Crystal  Symmetry  Case  Method  Remark  Mean electron effective mass [electron masses]
Hf1 O9 Sr3 Zr2  No. 123  -1% axial strain in the [001] direction  r2SCAN meta-GGA  -  0.52
W4Se5Te3  Cm  +1.5% uniaxial strain along [001]  PBE+D3(BJ)  -  0.47
Li4 N2 Sr1  No. 141  under biaxial strain of -1% in the (001) plane  PBEsol+D3(BJ)  -  0.26
SiGe3C4  P-43m  -1% uniaxial strain along [001]  r2SCAN+D3(BJ)  -  0.37
ScGaB2N4  P-42m  -0.8% uniaxial strain along [110]  DFT (PBE)  -  1.11
WMoSe2Te2  P3m1  -2% biaxial strain in the (0001) plane  MS2  -  0.48
Mo1 S3 Se1 W1  No. 156  under biaxial strain of -1.2% in the (0001) plane  r2SCAN+D3(BJ)  -  0.54
Mg2CdZn3O6  Cm  -0.75% uniaxial strain along [001]  r2SCAN+D3(BJ)  -  0.25
magnesium alanate  -  2D form, +1.5% in-plane biaxial strain  DFT (PBEsol)  -  0.39
WMo3Te8  Imm2  -1.5% biaxial strain in the (010) plane, other dimensions held  rev-vdW-DF2  doubtful  0.43
Ga1 Mg3 O6 Sc1  No. 160  under +1.5% shear between [1-100] and [0001]  DFT (PBEsol)  -  0.47
cubic double perovskite BYNO  -  under biaxial strain of +0.75% in the (001) plane  DFT (PBEsol)  doubtful  0.67